| formula | case | method | remark | binding energy E_b of the oxygen 1s level with respect to the vacuum level of the surface without adsorbates (calibrated to one measured line) [eV] | XPS chemical shift of O 1s from the substrate component [eV] | initial-state contribution to the substrate-referenced oxygen 1s binding-energy shift [eV] | ΔBE_final(O 1s) vs. substrate peak [eV] |
|---|---|---|---|---|---|---|---|
| α-cristobalite SiO₂(101) surface with 4.9 single silanol groups per nm² | surface O atom (bonded to Si, and to B of the adsorbate; 0.3 Å below the adsorbate-free surface's top heavy atom) beside the adsorbed product of the step B-O-H* + HfCl4 → B-O-HfCl3* + HCl (earlier: BCl3 binds at O-H and loses Cl as HCl, then H2O replaces the grafted group's Cl with OH, releasing HCl (twice)), adsorbed at an areal density of 0.61/nm² | r2SCAN ΔSCF on r2SCAN+rVV10 geometries | its lab check passed, but had no case like this; the product may have lower forms | 538.44 | 0.47 | 0.34 | 0.13 |